We ran r2SCAN meta-GGA on wurtzite GaN with Mg on 8.33% of the cation sites and Hf on 8.33% of the cation sites ((0001) film at 0% biaxial strain, one quasi-random Ga40Mg4Hf4N48 cell, single domain) (remark: not checked against measurements) and found that its piezoelectric coefficient e33 is 1.17 C m⁻², its piezoelectric coefficient e31 is -0.46 C m⁻², its piezoelectric coefficient e15 is -0.27 C m⁻² and its clamped-film piezoelectric coefficient e31,f is -0.84 C m⁻². When gaseous SbOBr (name: bromooxoantimony) is calculated with B2GP-PLYP-D3(BJ)//ωB97X-D3(BJ) (remark: not checked against measurements), the vertical ionization potential is 10.31 eV, the adiabatic ionisation potential (AIP) is 9.95 eV, the electron affinity (vertical) is 1.64 eV, the adiabatic electron affinity is 1.93 eV and the VDE (anion) is 1.97 eV. We ran DFT (PBEsol) on the band of the O-H stretch of OH bonded to Hf (the highest in wavenumber of 3 such; one mode per cell) at the reacting site before the step Hf-O-H* + ZrCl4 → Hf-O-ZrCl3* + HCl (earlier: HfCl4 binds at O-H and loses Cl as HCl, then H2O replaces the grafted group's Cl with OH, releasing HCl (three times)) on low-cristobalite SiO2(101) (single-silanol coverage: 4.9 nm⁻²) (cell area 1.6 nm²) (remark: not checked against measurements) and found that its IR intensity per cell with the field normal to the surface is 110 km/mol. When N_O in the TiN(001)/m-HfO2(010)/TiN(001) stack (10.0 angstrom from the electrode's outer atomic plane at interface no. 1, inside monoclinic HfO2, bonding partners 3 Hf, 9.4×10¹³ per square centimetre) is calculated with r2SCAN meta-GGA (remark: one site in one model), the defect charge state in electronic equilibrium with the electrode is -1 e, the Bader electrons gained by the electrode from the defect is -0.43, the qB(N), the net Bader charge is -1.66 e and the shortest bond length of the N atom, to Hf is 1.97 Å. We ran LAK on r2SCAN geometries on an O atom (bonded to 3 In and 1 Ga at 1.91 to 2.36 Å) in amorphous In-Ga oxide (In:Ga = 3:1) (defect-free, quenched sample 2) (remark: such values missed their lab check; a learned potential made the glass) and found that its ¹⁷O quadrupolar coupling constant C_Q is -2.79 MHz. When the gas-phase ion-pair formation e⁻ + Si(SiMe3)F2 → Si(SiMe3)F⁺ + F⁻ + e⁻ is calculated with ωB97M-V//ωB97X-D3(BJ) (remark: not checked against measurements), the thermodynamic threshold (T = 0 K) is 9.40 eV. We ran r2SCAN meta-GGA on Cu at the Σ5 (001) twist grain boundary in fcc Ir (one solute per 0.74 nm² of boundary area) (remark: this method missed its lab check) and found that its energy change on moving the solute from a substitutional site in bulk Ir to the most stable segregation site is -0.27 eV. We ran ωB97X-D3(BJ) on gaseous CF3COF⁻ (doublet, anion of: trifluoroacetyl fluoride) and found that its highest Hirshfeld-partitioned spin population at a single F center is 0.07, its lowest spin population on an individual carbon atom from Hirshfeld analysis is 0.10, its highest Hirshfeld-partitioned spin population at a single C center is 0.49 and its Hirshfeld spin population ρ_spin(O) is 0.30. We ran r2SCAN+rVV10//rev-vdW-DF2 on the reaction 3/2 Zn(C2H5)2(g) + RuOF4(g) → Ru(s) + 3/2 ZnF2(g) + 1/2 CF2O(g) + 5/2 C2H6(g) + 1/2 CO(g) (remark: this method missed its lab check, putting depositions too far uphill) and found that its electronic contribution to the reaction energy is -5.29 eV, its ΔG at 200 °C with each gas at 1 bar is -6.79 eV, its ΔG at 300 °C with each gas at 1 bar is -7.09 eV and its ΔG at 400 °C with each gas at 1 bar is -7.39 eV. We ran r2SCAN+rVV10 with PBEsol's Born charges and ε∞ on TiO2 (anatase) ((101)-oriented film under +3% biaxial strain, space group C2/m, axes of the ideal anatase cell, single domain, 0 K, constant strain) (remark: this method missed its lab check) and found that its secant permittivity along the film normal between ±1 MV/cm is 44.1, its induced OOP polarization at a bias field of 1 MV/cm is 3.82 μC/cm2 and its out-of-plane Wst at 1 MV/cm is 1.90 J/cm³. We ran HSE06 hybrid DFT on Na on Ge's site in cristobalite-like GeSe2 [I-42d] (remark: this charge state isn't settled) and found that its nearest-neighbor Na-Se distance (charge state +3) is 2.89 Å, its off-centre displacement of the Na atom at charge +3 is 1.77 Å, its nearest-neighbor Na-Se distance (charge state +1) is 2.70 Å, its off-centre displacement of the Na atom at charge +1 is 1.92 Å, its nearest-neighbor Na-Se distance (charge state 0) is 2.71 Å and its off-centre displacement of the Na atom at charge 0 is 1.95 Å. We ran transition-state theory on ωB97M-V//r2SCAN+rVV10 on the reaction Mo(CO)6 → Mo(CO)5* + CO at a full inhibitor layer of hexanethiol (bound by HexSH + OH* → C6H13S* + H2O; 4.5 per nm²), less one molecule per cell, on OH-terminated amorphous Al2O3 (7.2 OH nm⁻²) (cell footprint 1.11 nm², gas pressure set to 10 Pa) (remark: not checked against measurements; from a constrained structure, not a true saddle; one patch of a glass that a learned potential made; the slab has a lower form; with estimated vibrations) and found that its log10 of the surface reaction rate constant relative to the adsorbed state, k in s⁻¹, T = 250 °C is -13.0. When a freestanding [111]-oriented nanowire, 0.48 nm in diameter, of Cu [Fm-3m] (periodic cell containing 10 atoms) is calculated with r2SCAN meta-GGA (remark: partly reconstructed from the ideal cut), the Fermi-level DOS per atom is 0.243 states/(eV atom). When gaseous RuH3⁻ (singlet, anion of: ruthenium trihydride) is calculated with PBE0-D3(BJ)//ωB97X-D3(BJ) (remark: a ground state's spin is unsure), the Eel(S = 1) − Eel(S = 0) is 0.06 eV and the electronic energy of the quintet relative to the singlet is 0.49 eV. When the gas-phase dissociative electron attachment e⁻ + SiEt4 → SiEt3⁻ + C2H5 is calculated with PBE0-D3(BJ)//ωB97X-D3(BJ) (remark: not checked against measurements), the thermodynamic threshold (T = 0 K) is 2.73 eV. We ran r2SCAN meta-GGA on molecular O2 trapped interstitially in an amorphous In/Ga/Zn oxide, In:Ga:Zn = 4:1:1 (charge -1, as a superoxide ion, with O bonded to In at 2.24 Å, and O bonded to In at 2.31 Å) (remark: a learned potential made the glass) and found that its length of the O-O bond is 1.322 Å, its highest local vibrational mode frequency of the defect (harmonic, frozen host) is 1177 cm⁻¹ and its mean q_Bader of that O is -0.41 e.